Computed values

Compound	Symmetry	Theory	a-axis lattice constant [Å]	b-axis length [Å]	Unit cell dimension c [Å]
Mg2Pb2S3Se	Pm	DFT (r2SCAN)	6.876	3.969	7.060